AcThPaO6 [Imm2, orthorhombic]; r2SCAN meta-GGA; modulus of rigidity (G): 73.2 GPa; elastic modulus: 194 GPa